Computed values

formula & space group & functional & remark & result \\
\hline
Bi1 Cd1 Pb1 Sb1 & No. 24 & PET-OMat-S (machine-learned potential) & without LO-TO splitting & highest zone-center phonon frequency 145 cm⁻¹ \\
Co2 Fe2 Pt3 & No. 12 & DFT (r2SCAN) & - & formation energy -0.2 eV per atom \\
O5 Ru1 W1 & No. 15 & MACE-MPA-0 (machine-learned potential) & - & lowest optical phonon at the zone centre (negative if imaginary) -176.4 cm⁻¹ \\
La3 Pd8 Zr3 & No. 146 & hybrid DFT (HSE06) & - & formation energy -0.8 eV per atom \\